| Formula | Case | Theory | Remark | Result |
|---|---|---|---|---|
| gas-phase reaction Rh(allyl)(C2H4)2 → Rh(C2H4)2 + allyl | - | a collision-limit estimate on ωB97M(2)//PBE0-D3(BJ) | not checked against measurements; far from the other functionals | upper bound on log10(k∞/s⁻¹) at 200 °C -13.2; upper bound on log10(k∞/s⁻¹) at 300 °C -7.5; upper bound on log10(k∞/s⁻¹) at 400 °C -3.5 |
| the reaction MoO(NH)Cl2* → MoO(NH)Cl* + Cl* on Mo/N-terminated β-Mo2N(001) | - | harmonic transition-state theory on RPBE//rev-vdW-DF2 | the program warned about an electronic state | 200 °C forward rate constant, log10(k/s⁻¹) 9.3; 300 °C forward rate constant, log10(k/s⁻¹) 9.9; 400 °C forward rate constant, log10(k/s⁻¹) 10.4; log10 of the reverse rate constant in s⁻¹ at 300 °C, per site at unit coverages 11.8 |
| isolated slab with 6 metal-atom layers built from bulk ferroelectric Pca21 ZrO2 in the (001) orientation | polar axis c, bare, faces named by its polarization as cut | r2SCAN+rVV10 | not checked against measurements | total energy of the corresponding bulk phase relative to the bulk m-phase (P21/c) 34.8 meV per cation |
| the gas-phase reaction Co(dmap)3 + H2O → Co(OH)(dmap)2 + Hdmap | dmap: 1-dimethylamino-2-propoxo | r2SCAN-D4//PBE0-D3(BJ) | not checked against measurements; the saddle lies below the separated products; a ground state's spin is unsure; the barrier from the reactants' complex may be much higher | one-step activation enthalpy at 298 K relative to the separated reactants 3.2 kJ mol⁻¹ |